[DFT-PBEsol] OH-terminated α-cristobalite SiO2(101) with 4.9 single Si-OH groups per nm², band of the B-O stretch of OH bonded to B and Hf (mixed with the Si-O stretch of O bonded to B and Si; one mode per cell) at the reacting site after the step B-O-H* + HfCl4 → B-O-HfCl3* + HCl (earlier: BCl3 binds at O-H and loses Cl as HCl, then H2O replaces the grafted group's Cl with OH, releasing HCl (twice)), 1.6 nm² cell (remark: such values missed their lab check in r2SCAN+rVV10; the product may have lower forms): harmonic vibrational frequency = 766 cm⁻¹
[r²SCAN with HSE06 band edges] zircon-type ZrSiO4, Rh substituting for Zr (Rh_Zr), in the growth that favours it most, with chemical potentials relative to the elements of -0.32 eV for Rh and -8.92 eV for Zr (remark: not checked against measurements): E_form at the VBM (q = +2) = 1.81 eV, E_form at the VBM (q = +1) = 2.45 eV, E_form at the VBM (q = 0) = 3.56 eV, E_form at the VBM (q = -1) = 5.61 eV, E_form at the VBM (q = -2) = 9.88 eV, E_form at the VBM (q = -3) = 15.68 eV
[LAK ΔSCF on r²SCAN geometries] non-crystalline Ga2O3, O atom (neighbours Ga at 1.80 Å (which has 4 O), Ga at 1.84 Å (4 O), Ga at 2.10 Å (5 O); 2.5 Å from the defect) at an O vacancy (charge 0; the missing O was bonded to 4 Ga; nearest metals Ga at 1.2 Å, Ga at 1.7 Å, Ga at 2.2 Å, Ga at 2.5 Å and Ga at 3.5 Å) (remark: not checked against measurements; a learned potential made the glass): ΔBE(O 1s) relative to the O mean in the defect-free film = -0.11 eV
[r²SCAN molecular dynamics] Br-passivated 2×1 Si(100) surface with each dimer atom capped by a single Br, one impact of a neutral 25 eV Kr atom, incident along the normal, aimed at a point 0.1 Å from the highest Si atom, on a line that passes 0.77 Å from Br 2.1 Å above the top and 0.10 Å from Si at the top, slab at 0 K, depths below the host's highest atom, negative above it (remark: one trajectory, not a mean): projectile kinetic energy at 59.9 fs = 4.25 eV, projectile kinetic energy at 90.3 fs = 0.39 eV, projectile kinetic energy at 215 fs = 0.14 eV, projectile kinetic energy at 340.5 fs = 0.26 eV, projectile kinetic energy at 424.5 fs = 0.28 eV, projectile kinetic energy at 550.5 fs = 0.97 eV
[PBEsol on r²SCAN geometries] cubic nickel monoaluminide (NiAl) (Pm-3m), vacancy-mediated Ca diffusion, starting from Ca on Ni's site and a vacancy of Ni, whose lowest pair has Ca moved to Al's site (remark: not checked against measurements; a lower resting form in this method isn't counted; an upper bound; activation energies built on it missed their lab check): barrier to long-range 3D migration = 2.65 eV, peak energy of the highest impurity–vacancy exchange step, measured from the most strongly bound impurity–vacancy pair = 0.65 eV
[DFT-r2SCAN] amorphous In-Ga-Zn oxide (In:Ga:Zn = 2:1:2), Zn atom (bonded to 4 O; 3.87 Å from the defect) at an O vacancy holding two H (charge +2; as one H on metal and a hydroxyl; the missing O was bonded to 3 In and 1 Zn; nearest metals Zn at 1.9 Å, In at 2.1 Å, In at 2.2 Å, Ga at 3.7 Å and In at 3.8 Å) (remark: not checked against measurements; a learned potential made the glass; without the cell's charged background, about 0.2 eV higher per unit of positive charge; with the core hole its sign may differ): Zn 1s XPS binding energy shift (initial-state approximation) referenced to the mean of all Zn sites in the defect-free film = -0.04 eV, change in the atom's initial-state Zn 1s binding energy on introducing the defect = -0.08 eV
[DFT-r2SCAN] polar orthorhombic (Pca21) ZrO2 with La on 6.25% of the cation sites and Nb on 6.25% of the cation sites, (001) film at 0% biaxial strain, one quasi-random Zr28La2Nb2O64 cell, uniform polarization reversal with the polar and spacer layers swapping roles (remark: not checked against measurements): E_reversed − E_initial (dopants fixed in place) = -3.2 meV per formula unit, Ps = ΔP/2 along the c axis = 48.8 μC cm⁻²
[HSE06 ΔSCF on r²SCAN+rVV10 geometries] β-Si3N4(0001) (6.0 NH2/nm², 6.0 NH/nm²), Sb atom (in C4H10O2Sb; bonded to 2 O, and to N of the surface) of the adsorbed product of the step N-H* + Sb(OEt)3 → N-Sb(OEt)2* + EtOH, coverage 0.67 per nm² (remark: not checked against measurements; the product may have lower forms; less sure, as electrons probably drifted into a level that the hole pulls down): core-level Sb 3d5/2 binding-energy shift (relative to Sb bonded to 3 O in gaseous Sb(OEt)3) = -1.86 eV
[PBEsol on rescaled r²SCAN geometries] W2N (I41/amd), free-standing 1.18 nm thick (001) film, 18 atomic layers, both faces W-terminated and cut 0.14 Å above the next N layer, 300 K, current along the less conductive in-plane <100> axis (remark: not checked against measurements): ballistic-limit G/W (chemical potential shift Δμ = -0.2 eV) = 9.11 G₀/nm, ballistic-limit G/W (chemical potential shift Δμ = -0.1 eV) = 9.35 G₀/nm, ballistic-limit G/W (chemical potential shift Δμ = +0.1 eV) = 8.34 G₀/nm, ballistic-limit G/W (chemical potential shift Δμ = +0.2 eV) = 7.93 G₀/nm
[RPBE//rev-vdW-DF2] formation of Ir(CO)3* and Cl* from IrCl(CO)3* on the Al/Ir-terminated IrAl(110) slab with H preadsorbed at an areal density of 7.8 nm⁻², 1.02 nm² cell: apparent activation energy relative to the gas-phase reactant = -1.26 eV
[ωB97X-D3(BJ)] reactant complex of the gas-phase addition Ta((CH3)3CN)(N(CH3)2)3 + HCl → Ta((CH3)3CNH)(N(CH3)2)3Cl, singlet: scissile H–Cl bond distance = 1.43 Å, bond order (Mayer) of the H–Cl bond broken on going from reactants to products = 0.70, r_Ta–Cl (bond formed during the reaction) = 3.66 Å, Mayer bond order of the Ta–Cl bond formed in the reaction = 0.13, r_H–N (bond formed during the reaction) = 1.51 Å, Mayer bond order of the H–N bond formed in the reaction = 0.20
[HISS] missing O atom with 2 Cl atoms added, near the boundary of amorphous SiO2 on amorphous InGaZnO4, 1.3 Å into the amorphous InGaZnO4 from interface 1 (remark: one site in one model; a metastable level in HSE06; the glass itself may hold the carrier; includes a wider rearrangement of the stack; its depth differs with its charge; the same calculation in HSE06 missed its lab check): +2/+1 trap level above the valence band edge of amorphous InGaZnO4 = 2.78 eV